1. As₂Be₂Ca (P3̄m1), p-type carriers: HSE06 with spin–orbit coupling Seebeck coefficient at 300 K and a carrier concentration of 1e+18 cm⁻³ 327 μV K⁻¹, Seebeck coefficient at 300 K and a carrier concentration of 1e+19 cm⁻³ 155 μV K⁻¹, Seebeck coefficient at 300 K and a carrier concentration of 1e+20 cm⁻³ 69 μV K⁻¹
2. AlS₅ScSr₂ (Cmc2₁), Al 2p3/2 XPS peak: HSE06 EB measured from E_VBM 72.64 eV
3. Cu₃Se₂TaTe₂ (Cmm2): r2SCAN+rVV10 and r2SCAN 44 component of the elastic stiffness tensor in Voigt notation 23.6 GPa, 55 component of the elastic stiffness tensor in Voigt notation 22.0 GPa, 66 component of the elastic stiffness tensor in Voigt notation 27.6 GPa
4. LiN₃Si₂ (Cmc2₁), p-type carriers: HSE06 with spin–orbit coupling maximum power factor divided by relaxation time at 300 K 20 ×10¹⁰ W/(m K² s), maximum power factor divided by relaxation time at 600 K 44 ×10¹⁰ W/(m K² s), maximum power factor divided by relaxation time at 900 K 62 ×10¹⁰ W/(m K² s)
5. Ge₂O₇Ta₂ (Cmc2₁), p-type carriers: HSE06 with spin–orbit coupling maximum power factor divided by relaxation time at 300 K 5.1 ×10¹⁰ W/(m K² s), maximum power factor divided by relaxation time at 600 K 13 ×10¹⁰ W/(m K² s), maximum power factor divided by relaxation time at 900 K 21 ×10¹⁰ W/(m K² s)
6. A15 Ta3Au (Pm-3n): r²SCAN total magnetic moment per atom 0.11 μB per atom
7. Al₂S₅Zn₂ (P2₁): r²SCAN (remark: signs depend on the cell's orientation) piezoelectric coefficient e34 0.13 C/m², piezoelectric coefficient e36 0.01 C/m²
8. IrO₆PtSr₂ (C2/m), Sr 3d XPS peak, reference: strontium, in space group 225: r²SCAN EB measured from E_VBM 131.81 eV, ΔBE -2.39 eV, initial-state CLS -3.44 eV, screening contribution to the core-level shift 1.04 eV
9. Rb₂S₂ (Immm), temp. 300 K: r2SCAN+rVV10 lattice thermal conductivity κL of an individual 100 nm crystallite along the a axis 2.6 W m-1 K-1, lattice thermal conductivity κL of an individual 100 nm crystallite along the b axis 1.1 W m-1 K-1, intragrain lattice thermal conductivity along c for a grain size of 100 nm 1.3 W m-1 K-1
10. B₂S₃ (P2₁/c): r2SCAN+rVV10 percent change in lattice parameter a per 1% change in volume 0.58, percent change in lattice parameter b per 1% change in volume 0.14, percent expansion of the c axis for 1% volume expansion 0.24
11. Zr5Ti7O24 (P2): r²SCAN closest Ti–O contact distance 1.85 Å, closest Zr–O contact distance 2.02 Å
12. CoRu (Pmma), temp. 600 K: r²SCAN ω at 50% κph accumulation 149 cm⁻¹, ω at 90% κph accumulation 211 cm⁻¹
13. AgPbTb (P6₃mc): r2SCAN with spin–orbit coupling (remark: The undoped crystal's own electrons and holes change the coefficient by 10 μV/K or more up to 10²⁰ per cm³ at 300 K, up to 10²⁰ at 600 K and up to 10²¹ at 900 K, and the second set's often at heavier doping and lower temperature too. Those values, of which some even have their sign reversed, hang on the overlap, and on giving electrons and holes the same relaxation time. r2SCAN can close a real gap. In the DFT code and without spin-orbit coupling, HSE06 gives these bands no gap) σ/τ (undoped, 300 K) 60 ×10¹⁸ per Ω m s, σ/τ (undoped, 600 K) 60 ×10¹⁸ per Ω m s, σ/τ (undoped, 900 K) 61 ×10¹⁸ per Ω m s
14. 2H-GaS, temp. 600 K: r2SCAN+rVV10 median MFP of heat-carrying phonons 61 nm, median heat-carrier speed 2.6 km s⁻¹, median phonon lifetime (heat-carrying modes) 18 ps
15. Ruddlesden–Popper Cl₂Cs₂I₂Sn (I4/mmm): r2SCAN with spin–orbit coupling undoped a-axis Seebeck coefficient at 900 K 48 μV K⁻¹, thermoelectric power of the undoped crystal parallel to the c axis at 900 K -938 μV K⁻¹
16. DyIn₂Ni (Cmcm): r²SCAN electron–phonon coupling constant λ 0.27, partial λ of the lowest three phonon branches relative to λ_tot 24 %, Tc (superconducting, no 4f moments) 0.00 K, superconducting critical temperature Tc in anisotropic theory with 4f magnetism ignored 0.00 K, electronic specific heat coefficient γ including electron-phonon enhancement 4.8 mJ/(K² mol of formula units), spin-summed density of states at the Fermi energy 0.40 per eV per atom